Calculated properties

## O₅Pr₂S₂Ti₂ [I4/mmm]
MS0 results
maximum local spin moment: 1.888 μ_B

## Cs2MoOF5 [I4mm]
TASK results
maximum local spin moment: 0.976 μ_B